First-principles data

At the WC level, Ag1 Ca1 Se2 [P4/mmm, tetragonal] shows a bulk modulus B of 65 GPa. At the HSE06 level, Cs2 Sc1 Se4 Y1 [P-3m1, trigonal] (+1.2% biaxial strain in the (11-20) plane) shows a lattice strain Δd/d0 of the (11-20) planes of -0.746 %.